DFT results

With DFT (LDA), we obtain for YAgCuIn in F-43m, No. 216 a formation enthalpy of -0.4 eV/atom.